First-principles data

We ran RPBE//PBE0-D3(BJ) on the gas-phase reaction Al(iPr-amd)I2 → Al(CH3)I2 + CH3CH(CH3)NCNCH(CH3)CH3 (iPr-amd: N,N'-diisopropylacetamidinate) (remark: the same calculation in ωB97M-V missed its lab check on main-group barriers; a bond opens before this saddle, over an unknown barrier) and found that its enthalpy barrier at 298 K for one step is 213.5 kJ mol⁻¹.